Calculated properties

Calculations on NbMoN in P3m1 with WC yield a density of electronic states g(E) within roughly 0.2 eV on either side of the Fermi level of 0.601 states/eV per atom and a mean Fermi velocity ⟨vF⟩ of 5.482 10⁵ m/s.
Calculations on Pb2SnS2Se in Imm2 (+2% uniaxial strain along [100]) with PBEsol yield a mean atomic volume of 26.0 Å³ per atom.
Calculations on cubic ordered Sn0.5Si0.5O2 in F-43m with PBE (remark: without LO-TO splitting) yield an ω_max(Γ) of 1037 cm-1.
With LDA, we obtain for monoclinic VTiNbTaO8 in Cm a mean atomic volume of 12.3 Å³ per atom.